RuO4 adsorbed on Si(100)-(2×1) surface with one OH and one H per dimer and all OH groups aligned on one side of the row (surface cell area 1.18 nm², p = 10 Pa) was studied in transition-state theory on r²SCAN+rVV10 (remark: not checked against measurements; a lower, reacted state exists; an electron probably moves on adsorption), where its log10(θ) at adsorption-desorption equilibrium for the intact molecule, 250 °C, reactions ignored equals -4.1.

Tetrakis(dimethylamido)hafnium adsorbed on a full inhibitor layer of pyridine (bound by pyridine → C5H4N* + ½ H2; 4.2 per nm²) on clean (111) surface of platinum (surface cell area 1.67 nm², p = 10 Pa) was studied in transition-state theory on optB88-vdW//r²SCAN+rVV10 (remark: not checked against measurements; with estimated vibrations), where its log10(θ) at adsorption-desorption equilibrium for the intact molecule, 250 °C, reactions ignored equals -7.7.

Within transition-state theory on r²SCAN+rVV10, tricarbonyl(trimethylenemethane)ruthenium adsorbed on clean a-HfO2 surface (surface cell area 1.19 nm², p = 10 Pa) (remark: one patch of a glass that a learned potential made; the adsorbed molecule has a nearly broken bond) is found to have a log10(θ) at adsorption-desorption equilibrium for the intact molecule, 250 °C, reactions ignored of -3.0.

Within transition-state theory on rev-vdW-DF2//r²SCAN+rVV10, methoxo(methyl)bis(methylcyclopentadienyl)hafnium adsorbed on hydroxylated α-cristobalite SiO2(101) (4.9 single silanols/nm²) (surface cell area 1.63 nm², p = 10 Pa) (remark: not checked against measurements) is found to have a log10(θ) at adsorption-desorption equilibrium for the intact molecule, 250 °C, reactions ignored of -6.8.

Within transition-state theory on rev-vdW-DF2//r²SCAN+rVV10, HfCl4 adsorbed on a full inhibitor layer of 1,3-diisopropylimidazol-2-ylidene (bound by IiPr → C9H15N2* + ½ H2; 1.9 per nm²) on clean (0001) surface of ruthenium (surface cell area 1.57 nm², p = 10 Pa) (remark: not checked against measurements; with estimated vibrations) is found to have a log10(θ) at adsorption-desorption equilibrium for the intact molecule, 250 °C, reactions ignored of -9.4.

GeCl4 adsorbed on Si0.5Ge0.5(100)-(2×1), with one H on each dimer atom (1.22 nm² cell, gas at 10 Pa) was studied in transition-state theory on r²SCAN+rVV10 (remark: not checked against measurements; one random arrangement of the alloy), where its log10(θ) at adsorption-desorption equilibrium for the intact molecule, 250 °C, reactions ignored equals -9.3.

Within transition-state theory on r²SCAN+rVV10, MoF6 adsorbed on a full inhibitor layer of butanal (bound by butanal → C4H7O* + ½ H2; 5.9 per nm²), less one molecule per cell, on clean (110) surface of molybdenum (surface cell area 1.54 nm², p = 10 Pa) (remark: not checked against measurements; it binds more strongly between the inhibitors; the adsorbed precursor is ionized, so this holds only at about one per cell; with estimated vibrations) is found to have a log10(θ) at adsorption-desorption equilibrium for the intact molecule, 400 °C, reactions ignored of -0.1.

Within transition-state theory on optB88-vdW//r²SCAN+rVV10, MoO2Cl2 adsorbed on a full inhibitor layer of 2,2,6,6-tetramethyl-3,5-heptanedione (enol) (bound by Hthd → C11H19O2* + ½ H2; 1.7 per nm²) on bare TiN(100) (1.78 nm² cell, gas at 10 Pa) (remark: not checked against measurements; it binds more strongly between the inhibitors; its electronic state is in doubt; the adsorbed precursor is ionized, so this holds only at about one per cell; with estimated vibrations) is found to have a log10(θ) at adsorption-desorption equilibrium for the intact molecule, 400 °C, reactions ignored of -3.3.

Within transition-state theory on optB88-vdW//r²SCAN+rVV10, H2 adsorbed on β-Si3N4(0001) with 6.0 OH and 6.0 NH per nm², carrying the product of O-H* + Ru(dmpd)2 → O-Ru(dmpd)* + Hdmpd (surface cell area 1.50 nm², p = 10 Pa) (remark: not checked against measurements; the precursor's own reaction is doubtful; the slab has a lower form) is found to have a log10(θ) at adsorption-desorption equilibrium for the intact molecule, 250 °C, reactions ignored of -9.7.

Within transition-state theory on r²SCAN+rVV10, H2 adsorbed on amorphous Al2O3 (7.2 OH per nm²) after chemisorption of Mo(PhEt)2 as O-Mo(PhEt)(PhEt·H)* at O-H* sites, with no ligand released (surface cell area 2.22 nm², p = 10 Pa) (remark: not checked against measurements; one patch of a glass that a learned potential made; the slab has a lower form) is found to have a log10(θ) at adsorption-desorption equilibrium for the intact molecule, 250 °C, reactions ignored of -7.6.

TiI4 adsorbed on a full inhibitor layer of aniline (bound by aniline → C6H6N* + ½ H2; 5.4 per nm²), less one molecule per cell, on bare Cu(111) (1.48 nm² cell, gas at 10 Pa) was studied in transition-state theory on rev-vdW-DF2//r²SCAN+rVV10 (remark: not checked against measurements; with estimated vibrations), where its log10(θ) at adsorption-desorption equilibrium for the intact molecule, 400 °C, reactions ignored equals -11.2.

Trimethylaluminium adsorbed on model Ru native oxide: disordered RuO2 overlayer on Ru(0001), 3.8 OH per nm² (surface cell area 1.57 nm², p = 10 Pa) was studied in transition-state theory on r²SCAN+rVV10 (remark: not checked against measurements; a lower, reacted state exists; includes a change of the surface's moments; includes a rearrangement of the surface; one patch of a glass that a learned potential made), where its log10(θ) at adsorption-desorption equilibrium for the intact molecule, 250 °C, reactions ignored equals 0.0.

Within transition-state theory on r²SCAN+rVV10, dicarbonyl(cyclopentadienyl)(ethyl)ruthenium adsorbed on bare cubic TaN(100), distorted (surface cell area 1.54 nm², p = 10 Pa) (remark: not checked against measurements; a structure isn't fully relaxed; the ideal slab's distortion is peculiar to this cell) is found to have a log10(θ) at adsorption-desorption equilibrium for the intact molecule, 250 °C, reactions ignored of 0.0.

Within transition-state theory on rev-vdW-DF2//r²SCAN+rVV10, tetrakis(dimethylamido)hafnium adsorbed on a full inhibitor layer of diethyl disulfide (bound by Et2S2 → 2 C2H5S*; 2.7 per nm²) on clean (110) surface of tungsten (surface cell area 1.48 nm², p = 10 Pa) (remark: not checked against measurements; with estimated vibrations) is found to have a log10(θ) at adsorption-desorption equilibrium for the intact molecule, 250 °C, reactions ignored of -10.1.

Within transition-state theory on rev-vdW-DF2//r²SCAN+rVV10, Mo(CO)6 adsorbed on OH/H2O-terminated GaN(0001), with OH on 3/4 and H2O on 1/4 of the topmost Ga atoms (surface cell area 1.05 nm², p = 10 Pa) (remark: not checked against measurements; the polar slab has an unscreened field; the slab has a lower form) is found to have a log10(θ) at adsorption-desorption equilibrium for the intact molecule, 250 °C, reactions ignored of -10.3.

HfCl4 adsorbed on a full inhibitor layer of bis(dimethylamino)dimethylsilane (bound by SiMe2(NMe2)2 + H* → SiC4H12N* + C2H7N; 2.0 per nm²), less one molecule per cell, on amorphous MoO3 with 4.1 OH per nm² (a model of molybdenum's native oxide) (1.46 nm² cell, gas at 10 Pa) was studied in transition-state theory on HSE06-D3(BJ)//r²SCAN+rVV10 (remark: not checked against measurements; one patch of a glass that a learned potential made; with estimated vibrations), where its log10(θ) at adsorption-desorption equilibrium for the intact molecule, 250 °C, reactions ignored equals -2.3.

Within transition-state theory on optB88-vdW//r²SCAN+rVV10, dicarbonyl(cyclopentadienyl)(ethyl)ruthenium adsorbed on clean (0001) surface of cobalt (surface cell area 0.84 nm², p = 10 Pa) (remark: not checked against measurements) is found to have a log10(θ) at adsorption-desorption equilibrium for the intact molecule, 250 °C, reactions ignored of 0.0.

Within transition-state theory on r²SCAN+rVV10, HfCl4 adsorbed on a full inhibitor layer of (dimethylamino)trimethylsilane (bound by SiMe3(NMe2) → SiC5H14N* + H*; 2.7 per nm²) on CoSi2(111) (bare, Si-Co-Si termination) (surface cell area 1.10 nm², p = 10 Pa) (remark: not checked against measurements; with estimated vibrations) is found to have a log10(θ) at adsorption-desorption equilibrium for the intact molecule, 250 °C, reactions ignored of -10.0.

H2 adsorbed on native W oxide modelled as amorphous WO3 at an OH density of 4.1 nm⁻², after the reaction O-H* + MoOF4 → O-MoOF3* + HF (surface cell area 1.46 nm², p = 10 Pa) was studied in transition-state theory on r²SCAN+rVV10 (remark: not checked against measurements; one patch of a glass that a learned potential made; the precursor's own reaction is doubtful), where its log10(θ) at adsorption-desorption equilibrium for the intact molecule, 250 °C, reactions ignored equals -7.0.

MoF6 adsorbed on hydroxylated hexagonal La2O3(0001) (10.0 OH/nm²) (surface cell area 1.20 nm², p = 10 Pa) was studied in transition-state theory on rev-vdW-DF2//r²SCAN+rVV10 (remark: not checked against measurements; includes a surface proton's move; the slab has a lower form; the surface has many forms, and lower ones may exist), where its log10(θ) at adsorption-desorption equilibrium for the intact molecule, 250 °C, reactions ignored equals 0.0.

MoCl5 adsorbed on a full inhibitor layer of (dimethylamino)trimethylsilane (bound by SiMe3(NMe2) + H* → SiC3H9* + C2H7N; 2.3 per nm²), less one molecule per cell, on hydroxylated rutile SnO2(110) with terminal and bridging OH at 4.7 and 4.7 per nm² respectively (surface cell area 1.29 nm², p = 10 Pa) was studied in transition-state theory on optB88-vdW//r²SCAN+rVV10 (remark: not checked against measurements; sensitive to the slab's thickness; with estimated vibrations), where its log10(θ) at adsorption-desorption equilibrium for the intact molecule, 400 °C, reactions ignored equals -2.7.

MoO2Cl2 adsorbed on a full inhibitor layer of (dimethylamino)trimethylsilane (bound by SiMe3(NMe2) → SiC5H14N* + ½ H2; 2.0 per nm²) on clean β-Mo2N-type tetragonal W2N(001) (surface cell area 1.46 nm², p = 10 Pa) was studied in transition-state theory on rev-vdW-DF2//r²SCAN+rVV10 (remark: not checked against measurements; its electronic state is in doubt; the slab has a lower form; with estimated vibrations), where its log10(θ) at adsorption-desorption equilibrium for the intact molecule, 400 °C, reactions ignored equals 0.0.

Methoxo(methyl)bis(methylcyclopentadienyl)hafnium adsorbed on a-Si2N2O (NH2: 1.7 nm⁻², OH: 3.4 nm⁻², NH: 3.4 nm⁻²) (surface cell area 1.18 nm², p = 10 Pa) was studied in transition-state theory on ωB97M-V//r²SCAN+rVV10 (remark: not checked against measurements; one patch of a glass that a learned potential made; the slab has a lower form), where its log10(θ) at adsorption-desorption equilibrium for the intact molecule, 250 °C, reactions ignored equals -3.7.